## hexagonal CdS [P6<sub>3</sub>mc]
PBE results
effective mass of electrons: 0.12 mₑ
experimental value: CdS (phase not stated): electron mass = 0.2 m_e (isotropic)

## trigonal ordered K<sub>0.5</sub>Li<sub>0.5</sub>S [P3m1]
PBE results
effective mass of electrons: 0.51 mₑ

## wurtz-stannite SnCdLi<sub>2</sub>S<sub>4</sub>, (010)-plane biaxial strain: +1.5%
PBE results
effective mass of electrons: 0.27 mₑ

## monoclinic GeSi<sub>2</sub>O<sub>6</sub> [C2], uniaxial [001] strain of +1.5%, laterally clamped
PBE results
effective mass of electrons: 0.54 mₑ

## ScAlN2 [R-3m], +2% uniaxial strain along [11-20]
AM05 results
remark: doubtful
effective mass of electrons: 0.35 mₑ

## trigonal Sc<sub>2</sub>AlN<sub>3</sub> [P-3m1]
LDA results
effective mass of electrons: 0.30 mₑ

## GeSi2N4 [P21/m], +2% biaxial strain in the (001) plane, other dimensions held
LDA results
remark: doubtful
effective mass of electrons: 0.44 mₑ

## tetragonal ordered PbTi<sub>0.5</sub>Zr<sub>0.5</sub>O<sub>3</sub> [P4/mmm]
mBJ results
remark: doubtful
effective mass of electrons: 1.01 mₑ

## tetragonal Al<sub>5</sub>P<sub>4</sub>Bi [I-4]
PBEsol results
remark: doubtful
effective mass of electrons: 0.32 mₑ

## Hf3ZrO8 [Pmm2]
r2SCAN+rVV10 results
remark: doubtful: the result may have an error that comes from the set-up or the analysis
effective mass of electrons: 1.05 mₑ

## tetragonal ordered PbHf<sub>0.5</sub>Ti<sub>0.5</sub>O<sub>3</sub> [P4mm]
PBE results
remark: doubtful
effective mass of electrons: 0.93 mₑ

## rhombohedral B<sub>2</sub>NP [R3m]
PBE results
effective mass of electrons: 0.41 mₑ